First-principles data

Compound; Space group; Method; Remark; Result; expt.
MnTa₃Se₈; No. 44; r²SCAN+rVV10; -; "largest atomic moment 2.93 μB; size of the spin polarisation at Fermi level 0.0 %"; -
GdZnIn; No. 194; r2SCAN; -; net magnetic moment 2.51 μB per atom; -
KNbO₃; No. 148; r2SCAN; -; "density 3.93 g/cm³; energy above competing phases 31 meV/atom; cohesive energy 5.91 eV/atom"; KNbO3 (rhombic, Amm2): density = 4.64 g/cm³
S₃O₄Cl₆; No. 5; r²SCAN+D4; -; "density 2.10 g/cm³; energy above competing phases 193 meV/atom"; -
NaV₂O₂F₅; No. 139; r²SCAN+rVV10; -; net magnetic moment 0.00 μB per atom; -
Tl3Hg2F7; I4/mmm; r2SCAN; -; volume 19.3 Å³ per atom; -
V2BeB3; P63/mmc; r2SCAN; -; net magnetic moment 0.00 μB per atom; -
VMo₄B₁₅; No. 187; PBE; -; "density 5.89 g/cm³; energy above competing phases 28 meV/atom; cohesive energy 6.57 eV/atom; states at Fermi level 0.25 per eV per atom"; -
ThCr2Si2-type SrCo₂Si₂; -; PBEsol; -; net magnetic moment 0.00 μB per atom; -
Gd₃O₃N; No. 63; r2SCAN; -; "density 8.58 g/cm³; energy above competing phases 93 meV/atom; cohesive energy 6.70 eV/atom"; -
BePO₂F₃; No. 46; an optimally tuned hybrid (PBE-based); -; "theoretical excess of the least direct gap over the band gap, by the optimally tuned hybrid 0.16 eV; tuned share of exact exchange at short range 41.8 %; spread of the Wannier function that it's tuned on 0.79 Å²"; -
FeGe; No. 12; PBE; -; "largest atomic moment 1.95 μB; magnetisation 0.39 T; size of the spin polarisation at Fermi level 11 %; lead of parallel spins over the best other order -2 meV per magnetic atom"; "ordered moment = 0.8 μB (monoclinic (CoGe type), for Fe, 20 K, 2c site, average over incommensurate modulation); FeGe (B20, P213): saturation moment per atom = 0.5 μB (bulk, field-saturated helimagnet)"
TlReSe₂; No. 146; r²SCAN+rVV10; -; "density 8.24 g/cm³; energy above competing phases 132 meV/atom; cohesive energy 4.28 eV/atom"; -
La₄O₄Te₃I₄; No. 3; HSE06; -; theoretical band gap 2.01 eV; -
NbSI; No. 216; r²SCAN+rVV10; the magnetic order is undecided; net magnetic moment 0.17 μB per atom; -
FeHf₂O₅; No. 63; PBE; -; theoretical least direct gap 0.30 eV; -
NiMnWO₆; No. 163; PBE; -; "density 6.98 g/cm³; cohesive energy 5.60 eV/atom"; -
BaPtPbF; No. 129; r2SCAN; -; formation energy -1.82 eV per atom; -
TiCoGa; No. 62; PBE; -; bulk modulus 140 GPa; -
LiCa₄B₃N₆; No. 229; r2SCAN; -; "density 2.65 g/cm³; energy above competing phases -41 meV/atom; cohesive energy 5.43 eV/atom"; density = 2.615 g/cm³ (cubic, X-ray density)
BiMnTe₂I; No. 160; r²SCAN+rVV10; -; net magnetic moment 0.00 μB per atom; -
Mn(CN)₂; No. 215; r2SCAN; -; volume 22.4 Å³ per atom; -
Cs₂PbSn; No. 9; HSE06; -; theoretical least direct gap 1.46 eV; -
Sr₂MgP₂; No. 36; r2SCAN; -; net magnetic moment 0.00 μB per atom; -